Compound	Functional	Atomic volume [Å3/atom]
1:2 ordered perovskite Ba₃CoTa₂O₉	DFT-r2SCAN	14